BaSrH2Cl2 (P4mm) by r²SCAN -> Sr quadrupolar coupling constant CQ (absolute value) 5.09 MHz, max. NQR freq. (Sr) 0.848 MHz, H-site Vzz -0.012 ×10²¹ V/m², ηQ(H) 0.26, H quadrupolar coupling constant CQ (absolute value) 0.0009 MHz, max. NQR freq. (H) 0.0007 MHz
NASICON-type NaTi2(PO4)3 by r²SCAN -> Ti quadrupolar coupling constant CQ (absolute value) 0.035 MHz, max. NQR freq. (Ti) 0.008 MHz, P-site Vzz 0.95 ×10²¹ V/m², ηQ(P) 0.24
Mg2GaVO6 (R3) by r²SCAN -> V quadrupolar coupling constant CQ (absolute value) 3.99 MHz, max. NQR freq. (V) 0.856 MHz
LaBO3 (Ama2) by r²SCAN -> B quadrupolar coupling constant CQ (absolute value) 2.62 MHz, max. NQR freq. (B) 1.31 MHz
CoAu2InO6 (C2/c) by r2SCAN+U -> In quadrupolar coupling constant CQ (absolute value) 320 MHz, max. NQR freq. (In) 52.9 MHz
CaTi2Bi2O (P4/mmm) by r²SCAN -> Ti quadrupolar coupling constant CQ (absolute value) 47.6 MHz, max. NQR freq. (Ti) 10.1 MHz, Bi-site Vzz -10.3 ×10²¹ V/m², ηQ(Bi) 0.83, Bi quadrupolar coupling constant CQ (absolute value) 105 MHz, max. NQR freq. (Bi) 16.5 MHz
KGaH4 (Pnma) by r²SCAN -> Ga quadrupolar coupling constant CQ (absolute value) 7.15 MHz, max. NQR freq. (Ga) 3.67 MHz
NiPtGa (Pnma) by r²SCAN -> Ga quadrupolar coupling constant CQ (absolute value) 17.8 MHz, max. NQR freq. (Ga) 8.93 MHz
Cs2RbP2 (C2/c) by r2SCAN+rVV10 -> Rb quadrupolar coupling constant CQ (absolute value) 16.7 MHz, max. NQR freq. (Rb) 8.85 MHz, P-site Vzz -8.48 ×10²¹ V/m², ηQ(P) 0.12
TiPt2Zn2Ga (Pmc21) by r²SCAN -> Ga quadrupolar coupling constant CQ (absolute value) 30.0 MHz, max. NQR freq. (Ga) 15.0 MHz
Sr2MnPd3Sn4 (P-4m2) by r²SCAN -> Mn quadrupolar coupling constant CQ (absolute value) 4.28 MHz, max. NQR freq. (Mn) 1.28 MHz
Ba2CaMoO6 (C2/m) by r²SCAN -> Ca quadrupolar coupling constant CQ (absolute value) 0.248 MHz, max. NQR freq. (Ca) 0.048 MHz, Mo-site Vzz 0.31 ×10²¹ V/m², ηQ(Mo) 0.31, Mo quadrupolar coupling constant CQ (absolute value) 0.165 MHz, max. NQR freq. (Mo) 0.049 MHz
BaZn2(PO4)2 (R-3) by r²SCAN -> Zn quadrupolar coupling constant CQ (absolute value) 3.02 MHz, max. NQR freq. (Zn) 0.906 MHz, P-site Vzz -2.75 ×10²¹ V/m², ηQ(P) 0.00
Mg3(BO3)2 (R-3c) by r²SCAN -> B quadrupolar coupling constant CQ (absolute value) 2.76 MHz, max. NQR freq. (B) 1.38 MHz, O-site Vzz 4.37 ×10²¹ V/m², ηQ(O) 1, O quadrupolar coupling constant CQ (absolute value) 2.71 MHz, max. NQR freq. (O) 0.716 MHz
C6H8KNO4 (C2/c) by r2SCAN+rVV10 -> N quadrupolar coupling constant CQ (absolute value) 1.26 MHz, max. NQR freq. (N) 1.06 MHz
CoZn3 (P63/mmc) by r²SCAN -> Zn quadrupolar coupling constant CQ (absolute value) 7.30 MHz, max. NQR freq. (Zn) 2.17 MHz